DFT results

- Co8GaMn8Ti15 in F-43m, No. 216: r2SCAN bulk elastic modulus 199 GPa
- As2Ba2Mn2Te5Zn4 in P-3m1, No. 164: r2SCAN+rVV10 largest local moment 4.11 μ_B, saturation magnetization 0.00 T, absolute value of the spin polarization at EF 0.00 %, ferromagnetic stabilization energy relative to the lowest competing magnetic order -129 meV per magnetic atom
- GeY2 in Amm2, No. 38: r2SCAN E_form -0.7 eV per atom
- Nb2Se4Zn in Pnnm, No. 58, NM calculation: r2SCAN+rVV10 average volume per atom 20 Å^3/atom